First-principles data

Compound	Symmetry	Method	Mean distance from the O site to its 3 nearest neighbours [Å]
Nb3SeO8	C2/m	r2SCAN+D3(BJ)	2.104